Calculated properties

## ordered Ag₂In₀.₅Ga₀.₅ (space group Cmcm), -1.5% biaxial strain in the (100) plane
HSE12s results
volume: 18.2 Å³ per atom

## CaLaY₂Te₄ (space group Cmmm)
HSE results
remark: doubtful: it includes the strain energy of another functional's geometry
energy relative to the P2/m order: 20.34 meV/atom